Computed values

BaLaNO [R3m, rhombohedral]
functional: TM
hole mass (harmonic mean over directions): 1.229 m_e

sodium orthovanadate [P-43m, cubic]
functional: mBEEF
volume: 14.7 Å³ per atom